Calculated properties

Within rev-vdW-DF2, Al(N(CH3)2)3 adsorbed on Al-terminated RuAl(100) precovered with 1.9 Me-amd per nm² (1.61 nm² cell, Me-amd: N,N'-dimethylacetamidinate) is found to have a shortest bond from adsorbate Al to surface Ru of 2.62 Å, a shortest bond from adsorbate Al to surface Al of 2.68 Å, a shortest bond from adsorbate N to surface Al of 2.03 Å, a longest Al-N bond length within the adsorbate of 2.02 Å and a longest C-N bond length within the adsorbate of 1.47 Å.